Simulation summary

compound, symmetry, case, theory, surface energy [J/m²]
RbPS3, Immm, "(110) facet, 5.4 Å thin film", hybrid DFT (HSE06), 0.1